First-principles data

[WC] Pd5Au4Bi (P4/mmm), (110) surface, 7.1 Å film: DOS within ~0.2 eV of EF = 0.609 states/eV per atom
[r2SCAN meta-GGA] cubic TaFeRhZn(110) (F-43m), 6.4 Å thick: DOS within ~0.2 eV of EF = 0.690 states/eV per atom, spin polarisation near the Fermi level = -20.42 %, highest spin magnetic moment among all atomic sites = 2.605 μB
[GAM] CoPt3Ni3 (R3m), (11-20) surface, 6.6 Å film: DOS within ~0.2 eV of EF = 1.479 states/eV per atom, spin polarisation near the Fermi level = -68.36 %, highest spin magnetic moment among all atomic sites = 2.090 μB
[r2SCAN meta-GGA] orthorhombic FeCo3Ge (Cmcm): DOS within ~0.2 eV of EF = 0.531 states/eV per atom, spin polarisation near the Fermi level = -37.08 %, Hill shear modulus = 96.60 GPa, Hill Young's modulus EH = 247.8 GPa, highest spin magnetic moment among all atomic sites = 3.044 μB, VRH Poisson's ratio = 0.283
[OFR2] Ca2MgIn6, (10-10) film, about 11 Å thick (on the ordered crystal's own axes), with Ga for the outermost In: DOS within ~0.2 eV of EF = 0.389 states/eV per atom
[HSE06 hybrid DFT] tetragonal HfTiAuCu(110) (P4mm), 6.9 Å thick: DOS within ~0.2 eV of EF = 0.453 states/eV per atom
[BEEF-vdW] monoclinic ZrReS4 (C2/m), freestanding sheet, thickness 1 layer: DOS within ~0.2 eV of EF = 0.471 states/eV per atom
[DFT-LDA] tetragonal Mg3Zn2Sn(110) (P4/mmm), 9.4 Å thick: DOS within ~0.2 eV of EF = 0.385 states/eV per atom
[r²SCAN+D3(BJ)] NbSn (Cmcm), (001) surface, 17.7 Å film: DOS within ~0.2 eV of EF = 0.499 states/eV per atom
[r2SCAN meta-GGA] hexagonal LaRhSn(10-10) (P-62m), 6.4 Å thick: DOS within ~0.2 eV of EF = 0.611 states/eV per atom
[r²SCAN+SOC] tetragonal Ta8V(100) (I4/mmm), 9.7 Å thick: DOS within ~0.2 eV of EF = 0.866 states/eV per atom
[HSE06 hybrid DFT] Ti3RhPt2, (110) film, about 8 Å thick ({110} on the underlying tetragonal axes), with Au for the outermost Pt: DOS within ~0.2 eV of EF = 0.824 states/eV per atom
[DFT-LDA] Np2Pt2In (P4/mbm), (100) surface, 3.8 Å film (remark: not the ground state): DOS within ~0.2 eV of EF = 3.932 states/eV per atom, spin polarisation near the Fermi level = 84.30 %, highest spin magnetic moment among all atomic sites = 3.555 μB
[r²SCAN+SOC] ScRuSi (P-62m), (10-10) surface, 11.9 Å film: DOS within ~0.2 eV of EF = 0.448 states/eV per atom
[PBEsol+SOC] tetragonal Co2WSi2 (I4/mmm): DOS within ~0.2 eV of EF = 0.757 states/eV per atom
[r2SCAN meta-GGA] orthorhombic MoPAs(010) (Cmc21), 11.5 Å thick: DOS within ~0.2 eV of EF = 0.288 states/eV per atom
[HSE06 hybrid DFT] tetragonal RhCu(001) (I41/amd), 11.1 Å thick: DOS within ~0.2 eV of EF = 0.614 states/eV per atom
[r2SCAN meta-GGA] orthorhombic ZrMoGe(001) (Pnma), 4.1 Å thick: DOS within ~0.2 eV of EF = 0.993 states/eV per atom
[HSE06 hybrid DFT] Cr3CN (Cmcm), (110) surface, 7.9 Å film: DOS within ~0.2 eV of EF = 0.442 states/eV per atom
[DFT (PBEsol)] tetragonal Pt4AuCu (P4/mmm): DOS within ~0.2 eV of EF = 1.248 states/eV per atom, Hill shear modulus = 58.12 GPa, Hill Young's modulus EH = 161.6 GPa, C11 = 372.7 GPa, C12 = 165.1 GPa, C13 = 214.0 GPa
[r2SCAN meta-GGA] trigonal SrYAu2Zn2(11-20) (P-3m1), 4.5 Å thick (remark: doubtful): DOS within ~0.2 eV of EF = 0.805 states/eV per atom
[GAM] La3Ga2Ge4, slab cut parallel to the (001) plane, thickness t ≈ 8 Å (ordered-cell indices): DOS within ~0.2 eV of EF = 0.526 states/eV per atom
[HISS] tetragonal MoRu4Al3(100) (I4/mmm), 4.2 Å thick: DOS within ~0.2 eV of EF = 0.485 states/eV per atom
[HSE12] PtPd4Bi, (010) film, about 8 Å thick (on the ordered crystal's own axes), with Ni for the outermost Pd: DOS within ~0.2 eV of EF = 0.322 states/eV per atom, spin polarisation near the Fermi level = -1.66 %, highest spin magnetic moment among all atomic sites = 0.990 μB